{"formula": "α-molybdenum(IV) telluride", "case": "[11-20] axis strained uniaxially by +0.5%", "xc": "HSE06", "calculated E_gap [eV]": 1.16, "experimental value": "unstrained MoTe2 (2H, P63/mmc): band gap 1.0 eV (indirect, bulk)"}
{"formula": "SnSi3O8", "sg": "C2", "xc": "HSE06@PBE", "calculated E_gap [eV]": 5.29}
{"formula": "zinc tin trioxide", "sg": "No. 12", "case": "+0.75% shear, axes [100] and [010]", "xc": "LDA", "calculated E_gap [eV]": 0.37, "experimental value": "ZnSnO3 (phase not stated): band gap 3.5 eV (1e+20 carriers per cm³)"}
{"formula": "MoSnS4", "sg": "P-4m2", "case": "on the lattice of HfSnS4", "xc": "PBEsol", "calculated E_gap [eV]": 0.00}
{"formula": "ordered Pt₂Ge₀.₇₅Si₀.₂₅", "sg": "No. 25", "xc": "WC", "calculated E_gap [eV]": 0.00}
{"formula": "ZrTi3O8", "sg": "C222", "xc": "HSE03", "calculated E_gap [eV]": 3.49}
{"formula": "CaAgGe", "sg": "No. 189", "case": "under biaxial strain of +1.5% in the (0001) plane", "xc": "PBEsol", "calculated E_gap [eV]": 0.00}
{"formula": "NaLaHf₂O₆", "sg": "No. 25", "xc": "HSE06@PBE", "calculated E_gap [eV]": 5.58}
{"formula": "gallium monosulfide", "case": "two-dimensional crystal, +1.6% in-plane uniaxial strain perpendicular to the shortest lattice vector", "xc": "revPBE+D3(BJ)", "calculated E_gap [eV]": 2.51}
{"formula": "Ru₂CuNi", "sg": "No. 47", "xc": "LDA (VWN)", "calculated E_gap [eV]": 0.00}
{"formula": "lead zirconium oxide", "sg": "No. 38", "xc": "HSE06@PBE", "calculated E_gap [eV]": 3.67}
{"formula": "Mn₂Fe₃", "sg": "No. 69", "case": "under biaxial strain of -3.6% in the (001) plane", "xc": "PBEsol", "calculated E_gap [eV]": 0.00}
{"formula": "wurtzite ZnO", "sg": "P63mc", "xc": "PBE0@PBE", "calculated E_gap [eV]": 3.29, "experimental value": "band gap 3.2 eV (wurtzite)"}
{"formula": "AuNiSn2", "sg": "P-6m2", "case": "-3.6% biaxial strain in the (0001) plane", "xc": "SCAN", "calculated E_gap [eV]": 0.00}
{"formula": "hexagonal lanthanum oxysulphide", "sg": "No. 164", "case": "under biaxial strain of +1.2% in the (10-10) plane", "xc": "HSE06@PBE", "calculated E_gap [eV]": 4.36}
{"formula": "ordered Nb₀.₅Ta₀.₅TiSi₂", "sg": "No. 25", "xc": "PBE", "calculated E_gap [eV]": 0.00}